Simulation summary

crystal, symmetry, system, method, remark, result
TiGa2AlP4, Pm, -, PET-OMat-S (machine-learned potential), -, modulus of rigidity (Hill average) 27.86 GPa; VRH Young's modulus 74.10 GPa; Poisson's ratio (Voigt–Reuss–Hill average) 0.330; longitudinal acoustic velocity (polycrystalline average) 5.783 km/s; aggregate shear-wave velocity V_S 2.913 km/s; elastic Debye temperature θ_D 350.4 K
B2 AlNi, -, -1.6% axial strain in the [001] direction, EAM (force field), without LO-TO splitting, maximum zone-center phonon frequency (no LO-TO splitting) 325 cm-1
trigonal InTe₃V, #156, (0001) in-plane biaxial strain of +2%, PBE+D3(BJ), -, magnetization M 0.40 μ_B/atom
Hf2NbO6, P-3m1, -1.2% uniaxial strain along [0001], PBE, -, lattice parameter along the a axis 3.579 Å; cell length c 8.689 Å; density 9.403 g cm⁻³; ⟨d_NN⟩ 2.177 Å; shortest Hf–neighbor distance in the first coordination shell 2.188 Å; largest Hf–ligand distance in the first coordination shell 2.195 Å